{"formula": "Mg-substituted 3C-SiC (F-43m) at a doping level of 1.5×10²¹ atoms/cm³ (3.12% of C lattice positions)", "case": "periodic doping, neutral charge state, lattice vectors held at pristine r2SCAN values, 3m symmetry at the dopant, SOC off", "xc": "HSE06 on r2SCAN geometries", "remark": "not checked against measurements", "computed energy gap of the pure host crystal [eV]": 2.223}
{"formula": "Zr-doped Zn2SnO4 (P4122), 12.5% Zr_Zn, 3.1×10²¹ cm⁻³", "case": "ordered array of neutral impurities, 4 nearest-neighbor O, pure host's r2SCAN lattice, local symmetry 1, spin-orbit coupling neglected", "xc": "HSE06 on r2SCAN geometries", "remark": "not checked against measurements", "computed energy gap of the pure host crystal [eV]": 3.228}
{"formula": "P63mc phase of GaN incorporating 1.2×10²¹ Sb atoms per cm³ in place of 2.78% of its N atoms", "case": "neutral dopants on a regular lattice, r2SCAN cell of the dopant-free crystal, SOC off", "xc": "LAK on r2SCAN geometries", "remark": "not checked against measurements", "computed energy gap of the pure host crystal [eV]": 2.704}
{"formula": "cubic BN (F-43m) with Si on 1.56% of the B sites (1.3×10²¹ cm⁻³)", "case": "periodic array of neutral dopants, at the undoped r2SCAN lattice, no spin-orbit coupling", "xc": "TASK on r2SCAN geometries", "remark": "not checked against measurements", "computed energy gap of the pure host crystal [eV]": 5.445}
{"formula": "InGaZnO4 (R3m) with Se on 11.1% of the Ga sites (1.4×10²¹ cm⁻³)", "case": "crystal with Ga and Zn in separate layers, periodic array of neutral dopants, at the undoped r2SCAN lattice, site symmetry m, no spin-orbit coupling", "xc": "HSE06 on r2SCAN geometries", "remark": "not checked against measurements", "computed energy gap of the pure host crystal [eV]": 2.995}
{"formula": "2H-MoS2 (space group P63/mmc) with F replacing 2.08% of the S atoms (7.7×10²⁰ cm⁻³)", "case": "bulk layered host, neutral dopants in periodic supercell geometry, lattice held at undoped r2SCAN+rVV10 values, site sym. m, w/o SOC", "xc": "TASK on r2SCAN+rVV10 geometries", "remark": "not checked against measurements; the band edge that is followed isn't the host's outermost in this method", "computed energy gap of the pure host crystal [eV]": 1.226}
{"formula": "AlP (F-43m) with Se on 6.25% of the P sites (1.5×10²¹ cm⁻³)", "case": "periodic array of neutral dopants, at the undoped r2SCAN lattice, no spin-orbit coupling", "xc": "TASK on r2SCAN geometries", "remark": "not checked against measurements", "computed energy gap of the pure host crystal [eV]": 2.491}
{"formula": "Br-doped 2H-MoTe2 (P63/mmc, 6.25% of Te sites substituted, 1.6×10²¹ cm⁻³)", "case": "bulk layered host, neutral dopants in periodic supercell geometry, lattice held at undoped r2SCAN+rVV10 values, site sym. m, w/o SOC", "xc": "r2SCAN on r2SCAN+rVV10 geometries", "remark": "not checked against measurements", "computed energy gap of the pure host crystal [eV]": 0.878}